First-principles data

* Fe4Ni5 in P4/mmm, double counting: fixed, bands: r2scan, kelvin: 600, wavelength: 5000: r2SCAN+DMFT at 600 K with a fixed double counting, paramagnetic, from the conductivity under 0.5 eV DMFT plasma frequency from the optical conductivity below 0.5 eV 5.16 eV
* ZnAlAsSe in Pmm2, No. 25: HSE06 hybrid DFT theoretical minimum direct band gap 1.85 eV, density 4.43 g/cm^3
* Mn4N3 in I4/mmm, No. 139: r2SCAN meta-GGA theoretical bandgap 0.00 eV
* 1T-TiS2: vdW-DF3-opt2 theoretical bandgap 0.00 eV [lab value: band gap = 0.3 eV (CdI2 type, single crystal)]